Calculated properties

Calculations on BaO2Pb in R-3m, No. 166 with PBEsol yield a calculated bandgap of 0.0 eV.

Calculations on SnGeO4 in Cmmm with TASK yield a calculated bandgap of 2.5 eV.

With HSE06@PBE, we obtain for CdO6Sn2Zn in R3, No. 146 (R3 order with 100% unlike pairs) a calculated bandgap of 2.7 eV.

With HSE06@PBE, we obtain for Bi3LaO8 in Cm, No. 8 a calculated bandgap of 1.7 eV.